Calculated properties

compound  symmetry  system  theory  remark  result
initially clean Cu(111) surface with O at a coverage of 9.1 × 10¹⁴ cm⁻²  -  recoil ejection of O from the surface, T = 0 K, cell area A = 0.66 nm², outward recoil ⊥ surface, outermost O bound to 3 substrate Cu atoms  r²SCAN  this method missed its lab check on differences between elements' cohesive energies  rigid dissociation energy for loss of neutral O (no atoms relaxed) 6.37 eV
α-cristobalite SiO2(101) surface with 4.9 single silanol groups per nm²  -  band of the bend of OH bonded to Si (mixed with the Si-O stretch of OH bonded to Si; motion of the slab's own bonds; 2 modes per cell) at the reacting site before the step O-H* + SiMe3(NC4H8) → O-SiMe2(NC4H8)* + CH4, slab model with a cell area of 1.6 nm²  r²SCAN+rVV10  not checked against measurements  IR intensity per cell with the field normal to the surface 7.5 km/mol
bare rutile SnO2(110)  -  ordered monolayer of the carboxylic acid C3H6O2 (R-COOH → RCOO* + H*, R = ethyl, H* on a surface anion), 2-molecule cell, 4.66 molecules/nm²  rev-vdW-DF2  this kind of calculation missed its lab check; sensitive to the slab's thickness; such changes were mostly too negative; not every molecule is bonded to the surface; protons moved, so the layer isn't quite the equation's product  work function shift relative to the uncoated surface, from the vacuum potential step in the absence of band bending -2.43 eV
reaction Ta(NH3)(Cp)* → Ta(NH2)(Cp)* + H* on N-terminated ε-TaN(10-11)  -  -  optB88-vdW//rev-vdW-DF2  this method puts whole depositions too far uphill  ΔE_rxn (species adsorbed separately) -1.54 eV
MgZnSe2  P-4m2  Bi on Se's site, an ordered alloy  r²SCAN+rVV10 with HSE06 band edges  spin-orbit coupling matters here, and is left out; the host's gap may be too narrow; this method missed its lab check  (1+/0) defect level above the top of the valence band 1.00 eV; (1+/0) defect level below the bottom of the conduction band 1.94 eV; (0/1-) defect level above the top of the valence band 1.83 eV; (0/1-) defect level below the bottom of the conduction band 1.11 eV
CH3CHO adsorbed on the Al/Ru-terminated RuAl(110) surface  -  -  r²SCAN+rVV10//rev-vdW-DF2  the same calculation in rev-vdW-DF2 missed its lab check on binding energies; the slab's lower magnetic state isn't used  G_ads (harmonic), 10 Pa, 200 °C -0.51 eV; G_ads (harmonic), 10 Pa, 300 °C -0.24 eV; G_ads (harmonic), 10 Pa, 400 °C 0.04 eV
GaN(10-10), with one NH2 on each top Ga and one H on each top N, after adsorbing 1.0 HF per nm²  -  0.99 nm² cell  HSE06//r²SCAN+rVV10  -  vacuum level offset between the modified and unmodified surfaces (modified minus unmodified), referenced to the bulk-like region of the slab 0.30 eV
bare Ru(0001)  -  C atom (bonded to O and S) of intact adsorbed COS, coverage 0.99 per nm²  r²SCAN ΔSCF on r²SCAN+rVV10 geometries  not checked against measurements; at best metastable, as a reacted form is lower  C 1s CLS with the bare substrate's work function added, vs. gaseous COS (C site bonded to O and S) -3.49 eV; initial-state part of the C 1s shift (relative to C bonded to O and S in gaseous COS, after adding the adsorbate-free surface's work function) 0.98 eV; final-state (screening) part of the C 1s shift (relative to C bonded to O and S in gaseous COS, after adding the adsorbate-free surface's work function) -4.47 eV
cubic Y2O3  Ia-3  F on O's site next to Hf on Y's site, charge -2, spin 1, on the Y site with 6 O at a mean 2.28 Å, about C1 symmetry, nucleus: Y with 6 O at 2.24 to 2.39 Å, 3.79 Å from the atom with the most spin  DD-PBE0 on HSE06 geometries  -  net unpaired spin inside the atomic Voronoi polyhedron 0.137 electrons
aqueous YF2(H2O)-OY(OH)2(H2O) + H3PO4 reaction (Y–O cleavage, Y2O3 cluster model)  -  plus 3 explicit H2O, etchant conc. 1 M, route beginning with attachment of the incoming group to the metal  ωB97M-V/SMD//B3LYP-D4  this method missed its lab check; in ωB97M-V/SMD it lies below a neighboring minimum, so is no barrier from that side; includes the metal's uptake of water; the metal may hold too few waters; forms with a further bridge, which can be much lower, were left out  Gibbs free energy of TS3 (Y-O bond cleavage) relative to the separated reactants at 25 °C -147.1 kJ mol⁻¹
Si2N2O  Cmc21  sinoite structure, axes c < b < a, in tension along [010], other stresses relaxed  r²SCAN  -  true tensile stress at 30% strain 53.1 GPa; true tensile stress at 31.2% strain 52.6 GPa; true tensile stress at 31.9% strain 51.4 GPa; true tensile stress at 32.5% strain 50.6 GPa
the aqueous half-reaction [Ni(NH3)3(H2O)3]³⁺ + e⁻ ⇌ [Ni(NH3)3(H2O)3]²⁺  -  -  ωB97M-V/C-PCM//B3LYP-D4 with no outer waters and a literature proton hydration energy  the same calculation in ωB97M-V/SMD missed its lab check  standard reduction potential on the SHE scale 2.98 V
clean Pt(111)  -  surface Pt atom (bonded to 9 Pt, and to O of the adsorbate; 0.1 Å above the adsorbate-free surface's top heavy atom) beside the adsorbed product of the step AlMe2(OiPr) → AlMe(OiPr)* + Me*, 0.94 nm⁻² coverage  RPBE ΔSCF on r²SCAN+rVV10 geometries  its lab check passed, but had no case like this; the program warned about the relaxation's electronic state; the product may have lower forms  EB(Pt 4f7/2) (EF = 0, calibrated to one experimental line) 71.05 eV; Pt 4f7/2 binding energy shift relative to the substrate peak -0.01 eV
diamond-cubic germanium  -  vacancy–As defect pair (VGe–AsGe), at the measured lattice, charge 0, spin 1/2, about Cs symmetry, nucleus: Ge with 4 Ge at 2.44 to 2.49 Å, 5.85 Å from the atom with the most spin, mean of 2 alike  PBEsol on HSE06 geometries  probably depends on the cell's size; sensitive to the k-mesh; rough, as it's sensitive to the k-mesh; the isotropic part lacks core polarization  ⁷³Ge isotropic HF parameter a -6.95 MHz; b(⁷³Ge) (hyperfine tensor with A∥ = a + 2b) -1.88 MHz
COOH adsorbed on Ir(111) with a precoverage of 2.9 CH2CHCH2 nm⁻²  -  periodic surface cell of 1.03 square nanometres  RPBE//rev-vdW-DF2  the same calculation in rev-vdW-DF2 missed its lab check on clean surfaces  formation energy (gas-phase references: H2O, CH4, H2) 2.37 eV; change in adsorption energy relative to the clean surface (positive = weaker binding) 0.47 eV
monoclinic InGaZnO4 (indium gallium zinc oxide)  P2/m  Zn–Sn defect pair (ZnGa–SnGa), Ga and Zn ordered in rows, charge +1, spin 1/2, about C1 symmetry, nucleus: O with 2 Ga at 1.90 to 2.15 Å and 2 Zn at 1.97 to 2.02 Å, 2.65 Å from the atom with the most spin  HSE06  -  site-projected net spin of p character (PAW sphere) 0.048 electrons
a-SiO2 with OH:Si = 1:6 (Si36O75H6 cell)  -  reaction Si-O + HBr → Si-Br + H-O of one molecule with one Si-O bond, scission of a representative 1.61 Å bond, with 4 O around the attacked silicon and 2 Si subtending 170° at the leaving oxygen  transition-state theory on r²SCAN+rVV10  not checked against measurements; the glass is a bond-switching model; may be several orders of magnitude too high; rough, as the saddle's unstable mode wasn't resolved; the attacked bond doesn't fully break; a higher saddle may lie on the way; no tunnelling or back reaction  log10 rate coefficient (s⁻¹, molecule already at the bond, 25 °C) -24.2; log10 per-bond rate (s⁻¹, equilibrated with 1 bar of gas, 25 °C) -28.3
cubic C (carbon)  Fd-3m  O–Al defect pair (OC–AlC), charge -1, Cs symmetry, atom: the defect's O, with 2 C and 1 Al as neighbours  PBEsol at r²SCAN's lattice  -  highest local vibrational mode (LVM) frequency with only this atom allowed to move 934 cm-1
Si-O bond cleavage in Si(C(CH3)3)(OH)2-OSiH3 by HF plus H3O⁺ in aqueous solution (low-k film or silane monolayer cluster model)  -  associative route in 1 M pre-associated etchant with 3 extra explicit solvent waters, an alternative to the lowest-lying route located  PBE0-D3(BJ)/SMD//B3LYP-D4  this method missed its lab check  largest free energy barrier at 25 °C measured from the reactants or any preceding minimum 79.0 kJ mol⁻¹
aqueous cleavage of the Si-O bond of SiF3-OAl(OH)3⁻ (a cluster model of a silicate of Al) by water  -  in pure water, 3 extra waters treated explicitly, associative pathway other than the most favorable one found  ωB97M-V/C-PCM//B3LYP-D4  this method missed its lab check; the metal has fewer neighbors than in many solids, so may react far more easily than its film; the metal may hold too few waters; forms with a further bridge, which can be much lower, were left out  largest free energy barrier at 25 °C measured from the reactants or any preceding minimum 48.9 kJ mol⁻¹
antipolar Pbca phase of Hf0.25Zr0.75O2 with Y substituted on 12.5% of the cation sites and 3.12% of the O sites vacant for charge compensation  -  no applied stress, one SQS realization with cell contents Zr21Hf7Y4O62  PBEsol  -  shortest pseudocubic lattice parameter 5.063 Å; pseudocubic lattice parameter bpc, with apc ≤ bpc ≤ cpc 5.125 Å; longest edge of the pseudocubic cell 5.253 Å
a-In–Ga–Zn–O with cation ratio In:Ga:Zn = 3:1:1  -  O atom (bonded to 3 In and 1 Zn; to 3 In without the defect; 3.66 Å from the defect) at interstitial H (charge -1; as H on metal; nearest metals In at 1.9 Å, In at 2.0 Å, Zn at 2.7 Å, Ga at 2.9 Å and In at 3.4 Å)  HSE06 on r²SCAN geometries  such values missed their lab check; a learned potential made the glass; usually not the lowest form at this charge; the sign means little, as η is near 1  ¹⁷O C_Q -4.31 MHz
h-BN  P63/mmc  N on B's site next to a vacancy of B, at the measured lattice, charge 0, spin 1/2, about Cs symmetry  r²SCAN on HSE06 geometries  -  total net spin on boron atoms 0.01 electrons; total net spin on nitrogen atoms 0.99 electrons
tetragonal HfSiO4 (hafnium(IV) silicate)  I41/amd  substitutional La on the Hf site (LaHf), total magnetic moment 2 μB for q = +1 and 1 μB for q = 0  DD-r²SCAN  -  mass-weighted displacement ΔQ between charge states +1 and 0 3.79 amu^½ Å; maximum displacement of any atom between the q = +1 and q = 0 geometries 0.40 Å
an adlayer of Cp on Rh(100)  -  1.16 nm² cell  RPBE//rev-vdW-DF2  not checked against measurements  average formation energy per adsorbate at a coverage of 0.9 nm⁻², relative to gas-phase CH4 and H2 5.10 eV; average formation energy per adsorbate at a coverage of 1.7 nm⁻², relative to gas-phase CH4 and H2 5.18 eV; average formation energy per adsorbate at a coverage of 2.6 nm⁻², relative to gas-phase CH4 and H2 5.43 eV; average formation energy per adsorbate at a coverage of 3.4 nm⁻², relative to gas-phase CH4 and H2 5.58 eV
breaking of the Si–N bond by two molecules of aqueous HF in a Si(NHSiH3)2(NH2)-NH2 cluster representing silicon nitride  -  associative reaction path, 1 M etchant as a preformed complex, 3 added explicit waters  r²SCAN-D4/SMD//B3LYP-D4  this method missed its lab check; the change with temperature is unreliable; ωB97M-V's Si-N barriers are far below those from measured etch rates  log10 of the reaction rate per bond in 1/s from the Eyring equation at 80 °C with the preassociated etchant complex at 1 M 7.5
polar Pca2₁ HfO2 containing Sc on 6.25% of cation sites together with compensating O-site vacancies on 1.56% of O sites  -  (001)-oriented film at +2% epitaxial strain, biaxial, one Hf30Sc2O63 special quasirandom structure, uniform switching through the Pbcm phase, oxygen ions passing through the cation planes  PBEsol  the same calculation in r2SCAN+rVV10 missed its lab check; real films switch at far lower fields  intrinsic switching field from the maximum slope of the energy path, forward 17.7 MV/cm; Ec,int from the path's maximum slope, backward direction 17.5 MV/cm
an O vacancy near the interface of amorphous Al2O3 on bixbyite In2O3(001)  -  4.0 Å into the amorphous Al2O3 from interface 1, at a site bonded to 3 Al  TASK  one site in one model; includes a wider rearrangement of the stack; not converged with the cell's size; a lower structure may be missing; the same calculation in HSE06 missed its lab check  effective electron correlation energy, U_eff, of the defect in charge state +1 -0.89 eV
amorphous Ta2O5 bearing 4.7 OH groups per square nanometer  -  Cl atom (in AlCl2; bonded to Al) of the adsorbed product of the step O-H* + AlCl3 → O-AlCl2* + HCl, 0.79 nm⁻² coverage  HSE06 ΔSCF on r²SCAN+rVV10 geometries  not checked against measurements; one small patch, and a learned potential made the glass; the surface is metastable, as it has a lower form; the product may have lower forms  Cl 2p3/2 core-electron binding energy shift (ΔCEBE) relative to Cl bound to Al in an isolated AlCl3 molecule -3.50 eV
a-In–Ga–Zn–O with cation ratio In:Ga:Zn = 5:1:3  -  In atom (bonded to 5 O at 2.06 to 2.20 Å), defect-free quenched configuration #5  r²SCAN with semicore states  such values missed their lab check, which had only other elements; a learned potential made the glass  ¹¹⁵In NQCC (C_Q) 334 MHz
single Nb atom on freestanding 1T-TiS2 monolayer with two S vacancies at nearest sites on opposite faces  -  -  r²SCAN+rVV10  not checked against measurements; the empty opening is metastable; assumes that the spin changes freely  energy barrier for passing through the monolayer from its lowest-energy site 1.13 eV
a-In–Ga–Zn–O with cation ratio In:Ga:Zn = 4:1:1  -  O atom (neighbours In at 2.11 Å (which has 5 O), In at 2.21 Å (6 O), In at 2.36 Å (6 O), In at 2.45 Å (4 O); 3.62 Å from the defect) at an O vacancy holding one H (charge -1; as H on metal; the missing O was bonded to 1 In and 2 Ga; nearest metals Ga at 1.6 Å, In at 1.7 Å, Ga at 2.1 Å, In at 3.5 Å and In at 3.6 Å)  r²SCAN  not checked against measurements; a learned potential made the glass; it may ionize in a larger cell; metals trap two of the electrons, and in HSE06 such forms are almost never as stable as charge +1; without the cell's charged background, about 0.2 eV higher per unit of positive charge; with the core hole its sign may differ  initial-state oxygen 1s core-electron binding energy minus its mean value in the film without defects -0.09 eV; initial-state O 1s core-level binding energy shift relative to the same atom in the defect-free structure -0.27 eV